{"compound": "β-Ga₂O₃", "space_group": "C2/m, #12", "system": "Cᵢ, charge +3, spin 1/2, about Cs symmetry, nucleus: Ga with 4 O at 1.79 to 1.96 Å, 2.68 Å from the atom with the most spin", "method": "HSE", "remark": "this charge is never the stable one; the isotropic part lacks core polarization", "Fermi contact term for ⁶⁹Ga [MHz]": 147, "Ga-69 dipolar hyperfine constant A_dip (A∥ = A_iso + 2A_dip) [MHz]": 7.11}